AM05 gives the (110) facet of tetrataenite (NiFe) (7.0 Å film) a work function of 4.22 eV.

DFT-PBE predicts that the (11-20) surface of GaVC2 (space group P3m1) (5.1 Å film) has a work function of 4.36 eV.

DFT (LDA) gives a (110) thin film of Cu (about 9 Å thick) a work function of 4.71 eV.

DFT (LDA) gives a sheet of Hf3TaS3Se5 (space group Pm) (1 layer) a work function of 5.35 eV.